At the r2SCAN level, an In atom (bonded to 5 O at 2.04 to 2.21 Å) in low-density amorphous InGaZnO₄ (5.53 g/cm³) (quenched structure 7, no defects) (remark: such values missed their lab check, which had only other elements; a learned potential made the glass) shows a C_Q(¹¹⁵In) of 261 MHz and an EFG asymmetry parameter η of 0.61. According to HSE06 on r2SCAN geometries, an In atom (bonded to 6 O at 2.12 to 2.34 Å) in In₂O₃ in the amorphous state (quenched structure 3, no defects) (remark: such values missed their lab check, which had only other elements; a learned potential made the glass) has a C_Q(¹¹⁵In) of 198 MHz. According to HSE06 on r2SCAN geometries, an In atom (bonded to 5 O; 2.50 Å from the defect) at interstitial H (charge +1; as a hydroxyl; nearest metals In at 2.5 Å, In at 2.6 Å, In at 2.7 Å, In at 2.9 Å and In at 3.0 Å) in amorphous In-Zn oxide (In:Zn = 5:1) (remark: such values missed their lab check, which had only other elements; a learned potential made the glass) has a C_Q(¹¹⁵In) of 341 MHz. According to LAK on r2SCAN geometries, an In atom (bonded to 4 O; 3.34 Å from the defect) at an O vacancy (charge 0; the missing O was bonded to 3 In; nearest metals In at 1.4 Å, In at 2.1 Å, In at 2.4 Å, In at 3.3 Å and In at 3.3 Å) in amorphous ternary oxide containing indium and zinc in a mole ratio of 2 to 1 (remark: such values missed their lab check, which had only other elements; a learned potential made the glass) has a C_Q(¹¹⁵In) of -238 MHz.